Calculated properties

Calculations on Ge-H bond cleavage in GeH2(SiH3)-H (SiGe cluster model) by aqueous OH⁻ (3 further explicit waters, etchant at 1 mol/L, direct path with no adduct) with ωB97M-V/C-PCM//B3LYP-D4 (remark: this method missed its lab check) yield a Gibbs energy of the reactant complex relative to the separated reactants (25 °C) of 38.3 kJ/mol, a Gibbs energy of the intermediate relative to the separated reactants (with the bond broken and a new group on the center, 25 °C) of 118.0 kJ/mol, a Gibbs energy of the second transition state relative to the separated reactants (H transfer, 25 °C) of 116.1 kJ/mol and a Gibbs energy of the product complex relative to the separated reactants (25 °C) of 20.6 kJ/mol.
Calculations on the aqueous cleavage of the Si-Si bond of Si(AsH2)(SiH3)(OH)-SiH3 (a cluster model of silicon with arsenic) by water (3 further explicit waters, in pure water, direct path with no adduct) with ωB97M-V/SMD//B3LYP-D4 (remark: this method missed its lab check) yield a Gibbs energy of the reactant complex relative to the separated reactants (25 °C) of 14.2 kJ/mol, a Gibbs energy of the first transition state relative to the separated reactants (Si-O forms, Si-Si breaks and H transfer, 25 °C) of 109.0 kJ/mol, a Gibbs energy of the intermediate relative to the separated reactants (with the bond broken and a new group on the center, 25 °C) of 94.4 kJ/mol and a Gibbs energy of the product complex relative to the separated reactants (25 °C) of -79.9 kJ/mol.
Calculations on the Si-H cleavage reaction between the OH⁻ anion and the native oxide layer on Si in aqueous media (cluster model: Si(OSiH3)(SiH3)2-H) (3 further explicit waters, etchant at 1 mol/L, associative path) with DLPNO-CCSD(T)/CBS//B3LYP-D4 plus ωB97M-V/SMD solvation (remark: this method missed its lab check) yield a Gibbs energy of the reactant complex relative to the separated reactants (25 °C) of 38.9 kJ/mol, a Gibbs energy of the intermediate relative to the separated reactants (adduct, 25 °C) of 14.7 kJ/mol, a Gibbs energy of the second transition state relative to the separated reactants (Si-H breaks and 2 H transfers, 25 °C) of 48.2 kJ/mol and a Gibbs energy of the product complex relative to the separated reactants (25 °C) of -93.1 kJ/mol.
With DLPNO-CCSD(T)/CBS//B3LYP-D4 plus ωB97M-V/SMD solvation, we obtain for cleavage of the Si–C bond in Si(CH3)3-CH3, a molecular model of low-k organosilicate glass, by the F⁻ ion in water (3 further explicit waters, etchant at 1 mol/L, direct path with no adduct) (remark: this method missed its lab check) a Gibbs energy of the reactant complex relative to the separated reactants (25 °C) of 30.9 kJ/mol, a Gibbs energy of the transition state relative to the separated reactants (Si-F forms, Si-C breaks and 2 H transfers, 25 °C) of 201.9 kJ/mol and a Gibbs energy of the product complex relative to the separated reactants (25 °C) of -3.0 kJ/mol.